DFT results

Formula; Symmetry; Functional; Formation energy [eV per atom]; observed
hexagonal Ge2Sb2Te5; P-3m1; r2SCAN+rVV10; -0.09; formation enthalpy = -96.16 kJ/mol (layered tetradymite-like, 298 K, silver-saturated, extrapolated from 455-505 K, EMF of galvanic cells)